First-principles data

ScAl3N4 (Amm2) (at 8 GPa) was studied in GGA-PBEsol, where its calculated lowest direct band-gap energy E_dir equals 3.183 eV. Within GW (G₀W₀@r²SCAN), PbCdSe2 (R-3m) is found to have a calculated lowest direct band-gap energy E_dir of 1.345 eV.